Ga5N2P2As (Imm2, No. 44)
functional: PBEsol
lowest optical phonon frequency at Γ (imaginary shown as negative): 67.65 1/cm